Computed values

Q: What does B3LYP-D4/C-PCM with 12 explicit outer waters give for [MoF6]²⁻(aq) (octahedral, triplet)?
A: The mean bond length ⟨Mo–F⟩ is 1.973 angstrom, the number of H-bonds donated to outer-shell waters is 0.00 and the H-bond count with outer waters (solute as acceptor) is 6.

Task: estimate the B3LYP-D4/C-PCM with 12 explicit outer waters result for [MoF5(OH)]²⁻(aq) (octahedral, triplet).
Answer: mean bond length ⟨Mo–F⟩ 1.999 angstrom, d_avg(Mo–OH) 1.931 angstrom, number of H-bonds donated to outer-shell waters 1 and H-bond count with outer waters (solute as acceptor) 8